Calculated properties

When PbMgSeTe (R3m) is calculated with HSE03, the theoretical smallest valence-to-conduction band gap at the same k-point is 1.304 eV.
When WNbSi2 (No. 71) (lattice parameters set to TiNbSi2 values) is calculated with GGA-PBEsol, the average distance from each atom to its closest neighbor is 2.572 Å and the mean distance between the tungsten site and the 12 closest atoms is 2.784 Å.
We ran SevenNet-0 (machine-learned potential) on Ru2Co3Ni5 (No. 187) and found that its c44 is 46.43 GPa, its ν_H is 0.390, its longitudinal acoustic velocity (polycrystalline average) is 5.542 km s⁻¹, its S-wave velocity of the polycrystalline material is 2.356 km s⁻¹ and its θ_D from the mean sound velocity is 350.1 K.
We ran rigid-ion Morse (force field) on ordered Sn0.5Si0.5O2 (No. 47) and found that its volume is 10 Å3/atom.
We ran DFT-LDA on WS2 (No. 205) (at p = 1 GPa) and found that its electronic density of states near the Fermi level (within about 0.4 eV) is 1.020 states/eV per atom.
When FePt2Ni9 (No. 65) ((001) biaxial strain, ε = +1.5%) is calculated with GGA-PBE, the volume is 12 Å3/atom.
When InGa5Te6 (No. 8) is calculated with r²SCAN+D3(BJ), the density is 5.436 g/cm3, the average distance from each atom to its closest neighbor is 2.574 Å, the unit cell dimension a is 7.122 Å, the cell length b is 12.34 Å, the c lattice constant is 8.868 Å and the conventional unit-cell parameter β is 105.5 degrees.
We ran GGA-PBE on CsBiF6 (No. 148) ((0001) biaxial strain, ε = +0.5%) (remark: without LO-TO splitting) and found that its highest phonon wavenumber at q = 0 (without LO–TO splitting) is 510 cm⁻¹.
We ran GGA-PBEsol on NaLiMn2O4 (P2) (-3% uniaxial strain along [001], other dimensions held) and found that its hole effective mass m_h* harmonically averaged over directions is 0.915 m0, its highest spin magnetic moment among all atomic sites is 2.966 μ_B, its strain-induced change in total energy is 6.317 meV/atom and its uniaxial normal stress (compression negative) is -6.999 GPa.
We ran r²SCAN on InZnSiN3 (No. 9) ((001) biaxial strain, ε = -1.2%) and found that its volume is 12 Å3/atom.
When Ru is calculated with DFT-LDA, the lowest zone-center optical phonon frequency (negative if imaginary) is 207.0 cm⁻¹.
We ran r²SCAN on Ca4GeN4 (No. 14) ((010) in-plane biaxial strain of +3%, no out-of-plane cell relaxation) (remark: doubtful) and found that its hole effective mass m_h* harmonically averaged over directions is 1.874 m0.
When CrTi2HfN4 (No. 47) is calculated with GGA-PBEsol, the theoretical band gap E_g is 0.0 eV.
When α-Ga2O3 is calculated with AM05, the hole effective mass m_h* harmonically averaged over directions is 1.363 m0.
We ran GGA-PBE on Hf2WMo2C5 (No. 166) ((0001) biaxial strain, ε = -3%) and found that its theoretical band gap E_g is 0.0 eV.
We ran PBE+D3(BJ) on moncheite (PtTe2) and found that its c13 is 47.29 GPa, its c33 is 79.35 GPa, its c44 is 45.27 GPa, its ν_H is 0.262, its longitudinal acoustic velocity (polycrystalline average) is 3.532 km s⁻¹ and its S-wave velocity of the polycrystalline material is 2.005 km s⁻¹.